Calculated properties

Task: estimate the PET-MAD-S 1.6 (machine-learned potential) result for AlAs4Ga2In (Cm).
Answer: ΔEf -0.44 eV/atom

Q: What does LDA give for BiGeS7Sb3 (P3m1)?
A: The ΔEf is -0.33 eV/atom.